First-principles data

amorphous mixed oxide of indium, gallium and zinc in the atomic proportions 4:2:3, O atom (bonded to 3 In and 1 Zn; to 3 In without the defect; 3.87 Å from the defect) at interstitial H (charge -1; as H on metal; nearest metals Zn at 1.6 Å, In at 2.0 Å, Zn at 2.7 Å, Zn at 2.8 Å and Zn at 3.1 Å) by r2SCAN (remark: not checked against measurements; a learned potential made the glass; usually not the lowest form at this charge; includes a lasting rearrangement of the glass; without the cell's charged background, about 0.2 eV higher per unit of positive charge; with the core hole its sign may differ) -> initial-state O 1s core-level binding energy shift relative to the O average in the defect-free film 0.28 eV, initial-state O 1s core-level binding energy shift relative to the same atom in the defect-free structure -0.01 eV
ordered Hf0.5Zr0.5O2 (space group Pc), yttrium on the zirconium site complexed with lanthanum on the zirconium site, polar orthorhombic phase, Hf and Zr in alternate (001) planes, charge -1, spin 1/2, about C1 symmetry, nucleus: Hf with 7 O at 2.03 to 2.26 Å, 2.06 Å from the atom with the most spin by DD-PBE0 on HSE06 geometries (remark: this charge is never the stable one) -> site spin magnetisation (Voronoi-cell integration) -0.012 electrons
gallium zinc oxide (amorphous, 2 Ga per 1 Zn), H atom (neighbours Zn at 1.71 Å (which has 3 O), Ga at 1.84 Å (3 O); nearest O at 2.47 and 2.51 Å) at an O vacancy with one H 3.0 Å away (charge 0; as H on metal; the missing O was bonded to 2 Ga and 2 Zn; the metals nearest to the vacant site are Ga at 1.9 Å, Zn at 2.1 Å, Ga at 2.1 Å, Zn at 3.2 Å and Ga at 3.2 Å) by HSE06 on r2SCAN geometries (remark: not checked against measurements; a learned potential made the glass; this form is never the stable one in HSE06) -> ¹H isotropic hyperfine coupling constant 82 MHz, principal hyperfine parameter Aii of ¹H (smallest in magnitude) 78.0 MHz, second-strongest principal hyperfine coupling to the hydrogen-1 nucleus 79.0 MHz, principal ¹H hyperfine coupling constant of greatest magnitude 91.0 MHz
Zn2SiO4 glass, reaction Si-O + HCl → Si-Cl + H-O of one molecule with one Si-O bond, at one 1.61 Å bond picked as typical, with the attacked Si bonded to 4 O, and the leaving O to 1 Si and 2 Zn at angles of 108° and 143° to the bond, in the product by r2SCAN+rVV10 (remark: a learned potential made the glass; other bonds change too; the molecule falls apart with no barrier; the attacked bond doesn't fully break) -> Bader charge on the attacked Si atom 3.21 e, atoms-in-molecules (AIM) net charge of the leaving oxygen -1.43 e, QTAIM charge of the molecule's Cl atom -0.62 e, AIM charge on the hydrogen atom being transferred 0.63 e
water-induced Si–O bond scission in aqueous SiF3-OSiH3 (a molecular model of SiO2), 4 further explicit waters, in pure water, associative path by DLPNO-CCSD(T)/CBS//B3LYP-D4 plus ωB97M-V/SMD solvation (remark: this method missed its lab check; in ωB97M-V/SMD it lies below a neighboring minimum, so is no barrier from that side) -> Gibbs free energy of the second transition state (H transfer) relative to the separated reactants at 25 °C 25.8 kJ/mol
clean (-111) face of ZrO2 in the monoclinic phase, Mo atom (bonded to O and 4 Cl, and to O of the surface) of intact adsorbed MoOCl4, coverage 0.75 per nm² by r2SCAN+rVV10 (remark: partly dissociated, with a bond stretched by over 18%) -> r(Mo-O) 1.66 Å, min. Mo-Cl bond distance 2.28 Å, longest Mo–Cl bond length 2.70 Å, bond length between adsorbate Mo and surface O 1.83 Å, vertical position with respect to the top non-H surface atom prior to adsorption 1.9 Å
InGaZnO4 glass, one Ne atom, at one cell's lowest site, centred 2.09 Å from the nearest atom of the undisturbed glass, closest contact Ne to O 2.42 Å, at rest by r2SCAN+rVV10 (remark: a learned potential made the glass) -> highest harmonic frequency of the guest (host atoms fixed) 290 1/cm, guest harm. vib. freq. (2nd highest, glass fixed) 120 1/cm, rigid-host harmonic frequency ω of guest mode 3 (in descending order of frequency) 90 1/cm
zinc-blende GaP (space group F-43m), vacancy of P, net spin 1 μB at charge +2 and 0 μB at charge +1 by HISS (remark: one charge is never the lowest (negative U); other motions may carry the capture; such barriers missed their lab check, and real ones can be far lower) -> Marcus barrier for electron capture in charge state +2 0.88 eV
O3PbZr (space group Pbam), germanium on the zirconium site by DD-RSH-CAM (remark: this charge state isn't settled) -> Ge–O nearest-neighbour bond length for charge +3 1.75 Å, germanium displacement from the lattice site in the +3 charge state 0.58 Å, Ge–O nearest-neighbour bond length for charge 0 1.78 Å, germanium displacement from the lattice site in the 0 charge state 0.22 Å, Ge–O nearest-neighbour bond length for charge -2 1.87 Å, germanium displacement from the lattice site in the -2 charge state 0.44 Å
InP, tantalum on the indium site, charge +2 by r2SCAN (remark: such values missed their lab check, which had only other elements; one k-point can split like atoms by about 0.3 eV) -> initial-state P 2p core-level binding-energy shift relative to the perfect crystal, averaged over 4 atoms 2.4 Å from the defect center 0.63 eV, initial-state In 3d core-level binding-energy shift relative to the perfect crystal, averaged over 12 atoms 4.2 Å from the defect center 0.62 eV
Pt2Si (space group I4/mmm), substrate-free layer, 1.29 nm thick, parallel to the (001) plane, 9 atomic layers, both faces Si-terminated, 300 K, current along [110] by RPBE on rescaled r2SCAN geometries (remark: not checked against measurements) -> Sharvin conductance per unit width with EF shifted by -0.2 eV 8.62 G₀/nm, Sharvin conductance per unit width with EF shifted by -0.1 eV 8.27 G₀/nm, Sharvin conductance per unit width with EF shifted by +0.1 eV 6.91 G₀/nm, Sharvin conductance per unit width with EF shifted by +0.2 eV 7.20 G₀/nm
beta-N4Si3, nitrogen vacancy defect complexed with aluminum on the silicon site, on the N site with 3 Si neighbours at a mean 1.73 Å, net spin 0 μB at charge +2 and 1 μB at charge +1 by DD-r2SCAN (remark: one charge is never the lowest (negative U); such values missed their lab check) -> E(q = +2, Req of q = +1) − E(q = +2, Req of q = +2) 1.89 eV, HR factor, q = +2, starting at the q = +1 geometry 59, effective phonon energy at charge +2, +2/+1 configuration coordinate 29 meV, E(q = +1, Req of q = +2) − E(q = +1, Req of q = +1) 2.20 eV, HR factor, q = +1, starting at the q = +2 geometry 55, effective phonon energy at charge +1, +2/+1 configuration coordinate 37 meV
amorphous mixed oxide of indium, gallium and zinc in the atomic proportions 2:1:2, O atom (bonded to 2 In and 1 Ga; 3.26 Å from the defect) at an O vacancy holding one H (charge +1; as H on metal; the missing O was bonded to 3 In and 1 Zn; nearest metals In at 1.8 Å, Zn at 2.0 Å, In at 2.2 Å, Ga at 3.5 Å and Zn at 3.7 Å) by LAK on r2SCAN geometries (remark: such values missed their lab check; a learned potential made the glass; includes a lasting rearrangement of the glass) -> ¹⁷O quadrupolar coupling constant C_Q 5.14 MHz
AlN, nitrogen vacancy defect complexed with zirconium on the aluminum site, charge -1, spin 1/2, about Cs symmetry, nucleus: N with 4 Al at 1.85 to 1.94 Å, 3.71 Å from the atom with the most spin, mean of 2 alike by HSE06 -> p-orbital spin population in the atom's PAW sphere 0.005 electrons
pristine Mo(110) slab, band of the antisymmetric W-Cl stretch of Cl bonded to Mo and W (one mode per cell) at the reacting site after the step WCl5 → WCl4* + Cl*, 1.1 nm² cell by rev-vdW-DF2 (remark: not checked against measurements; the product may have lower forms) -> out-of-plane IR intensity per cell 0.0 km/mol
unpassivated GaSb(110) surface, etch step (*Sb)2(*SbCl)GaCl → the surface without it + GaCl(g) (GaCl leaving; once the site has reacted with 1 Cl2), 1.58 nm² cell by HSE06-D3(BJ)//r2SCAN+rVV10 (remark: not checked against measurements; it's only for a move to another site; the saddle may be that of another motion) -> kinetic barrier 1.94 eV, reverse barrier from the adsorbed products 0.87 eV, Ea,overall (largest rise from any state to a later one, incl. desorption) 2.24 eV
reaction Ni(CH3NC(CH3)NCH2)(Me-amd)* → Ni(Me-amd)* + CH3NC(CH3)NCH2* on Ni/Si-terminated NiSi(010) (axes b < a < c), Me-amd: N,N'-dimethylacetamidinate by harmonic transition-state theory on r2SCAN+rVV10//rev-vdW-DF2 (remark: the same calculation in rev-vdW-DF2 missed its lab check on barriers; the surface itself rearranges; the path may rise further; only an estimate, as no saddle converged) -> lg(k_fwd/s⁻¹) at 200 °C 12.1, lg(k_fwd/s⁻¹) at 300 °C 12.1, lg(k_fwd/s⁻¹) at 400 °C 12.0, base-10 logarithm of the per-site reverse rate constant in s⁻¹ at 300 °C and unit coverages -0.3
rock-salt ZnO with 12.5% Al substitution and 6.25% compensating cation vacancies (both per cation site), stress-free, one quasi-random Zn39Al6O48 cell by r2SCAN+rVV10 (remark: this method missed its lab check) -> energy referenced to the wurtzite polymorph 78.4 meV per formula unit
gaseous Hf(O)H2, name: dihydridooxohafnium by binary-encounter-Bethe (BEB) theory on G0W0 levels//ωB97X-D3(BJ) (remark: not checked against measurements) -> total electron ionization (EI) cross-section maximum 7.63 Å², energy of the electron-impact ionisation cross-section maximum 71 eV
CH4 adsorbed on α-cristobalite SiO2(101) with 4.9 Cl per nm², coverage 0.61 per nm², intact by RPBE-D3//r2SCAN+rVV10 (remark: not checked against measurements) -> binding energy to the surface (negative if bound) -0.13 eV
V_As–2F complex near the Al2O3/Ga-terminated GaAs(001) interface, 1.7 Å into the GaAs from interface 1, the upper cation-terminated (001) face of GaAs against Al2O3 by HSE06 (remark: one site in one model) -> net spin moment, q = -1 0.00 μB
the reaction SiI3CH3* → CH3* + SiI3* on Si/Ti-terminated Ti5Si3(0001) by rev-vdW-DF2 (remark: this method missed its lab check; the program warned about an electronic state; it probably has a faster way to split; only an estimate, as no saddle converged; further bonds break past the saddle) -> activation energy from the adsorbed reactant 0.46 eV, transition-state energy referenced to the vapor-phase reactant -1.36 eV
indium gallium oxide (amorphous, 1 In per 2 Ga), O atom (bonded to 2 In and 1 Ga; 2.65 Å from the defect) at an O vacancy holding two H (charge +2; as one H on metal and a hydroxyl; the missing O was bonded to 1 In and 2 Ga; nearest metals Ga at 1.9 Å, In at 2.2 Å, Ga at 2.5 Å, Ga at 2.8 Å and Ga at 3.6 Å) by r2SCAN (remark: not checked against measurements; a learned potential made the glass; without the cell's charged background, about 0.2 eV higher per unit of positive charge; with the core hole its sign may differ) -> initial-state O 1s core-level binding energy shift relative to the O average in the defect-free film -0.24 eV, initial-state O 1s core-level binding energy shift relative to the same atom in the defect-free structure 0.07 eV
NbN (space group P-6m2), dissolved Pt, rich limits set by the pure elements or spontaneous vacancies, ignoring other compounds by RPBE on r2SCAN geometries (remark: the same calculation in r2SCAN missed its lab check) -> equilibrium activation energy Q for diffusion via Nb vacancies in the Nb-rich limit, measured from its lowest-energy site 5.11 eV, equilibrium activation energy for diffusion by the N vacancy mechanism, relative to its most stable site (Nb-rich limit) 6.37 eV, equilibrium activation energy for diffusion by the Nb vacancy mechanism, relative to its most stable site (N-rich limit) 3.20 eV, equilibrium activation energy Q for diffusion via N vacancies in the N-rich limit, measured from its lowest-energy site 12.10 eV
gaseous RhCl(PF3), name: chloro(trifluorophosphine)rhodium by G0W0@ωB97X-D3(BJ)//ωB97X-D3(BJ) (remark: not checked against measurements; a ground state's spin is unsure) -> binding energy of occupied level 7, counted from the highest, with levels of like energy grouped 11.7 eV, binding energy of occupied level 8, counted from the highest, with levels of like energy grouped 11.8 eV, binding energy of occupied level 9, counted from the highest, with levels of like energy grouped 12.3 eV, binding energy of occupied level 10, counted from the highest, with levels of like energy grouped 12.5 eV, binding energy of occupied level 11, counted from the highest, with levels of like energy grouped 14.6 eV, binding energy of occupied level 12, counted from the highest, with levels of like energy grouped 15.1 eV
Hf2Si (space group I4/mcm), C on Si's site near Si on Hf's site by r2SCAN (remark: not checked against measurements) -> E_f − E_f,min for C sites, Hf-rich limit bounded by zero native defect formation energy 6.22 eV, E_f − E_f,min for C sites, Si-rich limit bounded by zero native defect formation energy 2.04 eV, E_f − E_f,min for C sites at mid-range chemical potentials 3.15 eV
the reaction SiBrI* → SiBr* + I* on Sc/Si-terminated ScSi(010) (axes c < a < b) by r2SCAN+rVV10//rev-vdW-DF2 (remark: the same calculation in rev-vdW-DF2 missed its lab check; no saddle was found on the path; further bonds break past the saddle) -> barrier along the proposed path, relative to the adsorbed reactant 0.20 eV
the reaction HCOOH* → CHOH* + O* on Rh(211) precovered with 1.7 (MeCp) per nm², 1.78 nm² cell by RPBE//rev-vdW-DF2 (remark: the layer has a lower arrangement that the search missed) -> activation energy from the adsorbed reactant 1.05 eV, Ea,rev (from separately adsorbed products) 1.14 eV
4H-CSi (space group P63mc), beryllium on the carbon site, 4H polytype, charge +4, on the C site with 4 Si at 1.89 Å, atom: Be with 3 C at 1.83 Å and 6 Si at 2.31 to 2.39 Å, part of the defect by PBEsol ΔSCF on r2SCAN geometries (remark: such values missed their lab check, which had only other elements) -> ΔEB(Be 1s) relative to Be_Si (q = -2) 4.75 eV
AsGa, rhodium on the gallium site, net spin 1 μB at charge +1 and 2 μB at charge 0 by r2SCAN (remark: the spin is unsure; such values missed their lab check) -> full width at half maximum of the emission band at 0 K for electron capture at charge +1 0.10 eV, photoluminescence linewidth at 0 K for recombination of a valence-band hole with the defect in charge state 0 0.09 eV
interstitial H in amorphous In-Si-Zn oxide (In:Si:Zn = 3:1:2), Fermi level at the conduction band minimum, against ½H2 by r2SCAN (remark: a learned potential made the glass; not checked against measurements) -> spread (σ) between samples of the formation energy at the lowest-energy site, charge state +1 0.12 eV, std. dev. over samples of E_form at the lowest-energy site (charge -1, hydride sites only at charge -1) 0.23 eV
gas-phase complex formed between RhCl(PF3)2 and (CH3)3CNH2 before protolysis releases HCl and leaves Rh((CH3)3CNH)(PF3)2, singlet by PBE0-D3(BJ)//ωB97X-D3(BJ) (remark: not checked against measurements) -> ΔH_298 with respect to the isolated reactants -166.9 kJ/mol